Simulation summary

HfTiCu(001) surface (P4/nmm), thickness t = 10.6 Å | optB88-vdW | density of states within about 0.2 eV of the Fermi level 1.347 states/eV per atom
Zr₅Te₄ (I4/m), Sc dopant on a Zr site (ScZr) (12-fold site), substitution level 1/15 | r2SCAN | density of states within about 0.4 eV of the Fermi level 0.683 states/eV per atom
CaPd2P2 (P2/m) | r2SCAN | lattice constant a 4.104 Å | lattice constant b 4.104 Å | lattice constant c 5.006 Å
MoNiP(110) surface (Pnma), thickness t = 9.2 Å | r2SCAN | calculated band gap 0.00 eV [expt.: bulk MoNiP (Fe2P type, P-62m): band gap = 0 eV (a metal, no gap)]
BaAl₂Sn₂ (P4/nmm) | rev-vdW-DF2 (remark: doubtful) | density of states within about 0.2 eV of the Fermi level 0.390 states/eV per atom
Cs2TeCl4I2 (I4/m), neutral Te-on-I antisite, 36-atom cell | r2SCAN | net spin moment of the cell 1 μB | largest spin moment on one atom 0.574 μB
MgSnC₂O₆ (R3̄), neutral C vacancy (VC), 40-atom host supercell, chemical potentials taken from the elemental phases | r2SCAN | formation energy 4.76 eV
In₈Te₂Se₃S₃ (Pm), Ge dopant on an In site (GeIn) (site 3 of 8), substitution level 1/16 | r²SCAN+D3(BJ) (remark: doubtful: the moment doesn't fit the electron count, so bands are partly filled on this k-mesh) | calculated widest gap near the Fermi level 0.221 eV | calculated gap between filled and empty levels 0.000 eV
MgTi₂Pd₉ (P4/mmm), neutral antisite Pd on the Mg sublattice (PdMg), 48-atom host supercell, chemical potentials taken from the elemental phases | r²SCAN+SOC (remark: doubtful: it includes the strain energy of another functional's geometry) | formation energy 1.93 eV
Mg2SeI2 (P-3m1), sheet, 1 layer | optB86b-vdW | electron affinity 3.62 eV
Mg2Cd3STe4 (Cm), Sb substituting for Mg, 1 in 6 | SOGGA | net spin moment of the cell 0.998 μB | largest spin moment on one atom 0.254 μB
Cu₂SnS₃ (dicopper tin trisulfide) (Cmc2₁), (100) surface plane, thickness t = 5.7 Å | MS1 | electron affinity 4.34 eV
GaAlAs₂ (P3m1), Sn dopant on an Al site (SnAl) (site 3 of 3), substitution level 1/9 | r2SCAN (remark: doubtful) | net spin moment of the cell 0.375 μB | largest spin moment on one atom 0.061 μB
CdI2-type silicon(IV) sulfide, Mg dopant on a Si site (MgSi), Mg doping level: 11.1% | HSE06 | calculated widest gap near the Fermi level 2.139 eV | calculated gap between filled and empty levels 0.000 eV
AlO (aluminium(II) oxide) (Immm) | PBEsol | shear modulus (Hill average) 58.74 GPa | Young's modulus (Hill average) 147.9 GPa | Poisson's ratio (Hill average) 0.259 | longitudinal speed of sound in a polycrystal 7.969 km/s | transverse speed of sound in a polycrystal 4.543 km/s | elastic Debye temperature 647.1 K
MoFe₄(110) surface (I4/m), thickness t = 4.5 Å | r2SCAN (remark: doubtful: it includes the strain energy of another functional's geometry) | surface energy 2.81 J/m²
TiPd(110) surface (P4/mmm), thickness t = 15.8 Å | HSE06 | calculated band gap 0.00 eV
Sc₈Te₅S₃Se₂ (P1) | MACE-MPA-0 (machine-learned potential) | volume 24.2 Å³ per atom
Ni8PtSi3 (P-1), middle pair | GAM | density of states within about 0.4 eV of the Fermi level 0.712 states/eV per atom
V₅Se₄(101) surface (I4/m), thickness t = 9.2 Å | r2SCAN (remark: doubtful: the cells may differ in a second way, such as a distortion that only some of them made, so their differences needn't come from the stated change) | work function 4.33 eV
HfTaSnS₆ (P3m1) | HSE06+D3(BJ) | density of states within about 0.4 eV of the Fermi level 0.188 states/eV per atom
Ag₆Te₂Se₆BrCl (R3m) | PBEsol | mean electron effective mass 0.19 electron masses
SrPtSn₃ (Fmm2) | HSE06 | calculated band gap 0.00 eV
NiRe₂O₈ (nickel(II) perrhenate) (P3̄m1), neutral Re vacancy (VRe), 33-atom host supercell, chemical potentials taken from the elemental phases | r2SCAN (remark: doubtful: it includes the strain energy of another functional's geometry) | formation energy 12.83 eV